{"compound": "Sn6O", "space_group": "P-31c", "method": "DFT-PBEsol", "mass per unit volume [g cm⁻³]": 7.501, "avg. NN distance rNN [Å]": 2.482, "a [Å]": 5.879, "cell length c [Å]": 10.77, "Sn-site bond distance averaged over the first neighbor shell [Å]": 2.482}
{"compound": "monoclinic Sc2O3", "system": "+4.5% uniaxial strain along [001]", "method": "DFT-PBEsol", "energy relative to the unstrained structure [meV/atom]": 18.65, "applied uniaxial stress (σ > 0 for tension) [GPa]": 11.58}
{"compound": "RuTiSr3O7", "space_group": "#107", "system": "-1.5% biaxial strain in the (110) plane", "method": "SevenNet-l3i5 (machine-learned potential)", "atomic volume [A^3/atom]": 13.1}
{"compound": "NiCdAg3Se4", "space_group": "#215", "system": "spins alternating (110) planes", "method": "RPBE", "remark": "doubtful", "total energy minus that of the run with ferromagnetic starting moments [meV per Ni atom]": 23.19}